Simulation summary

magnesium zinc telluride (MgZn5Te6) [Pmm2] was studied in PET-OMAD-S (machine-learned potential) (remark: without LO-TO splitting), where its highest optical phonon frequency at Γ equals 268 cm-1.
ordered KAgSe0.5Te0.5 [P4mm] (+2.4% uniaxial strain along [001]) was studied in PET-OMat-S+D3(BJ) (machine-learned potential), where its frequency of the lowest Γ-point optical mode (negative values denote imaginary frequencies) equals 35.52 cm-1.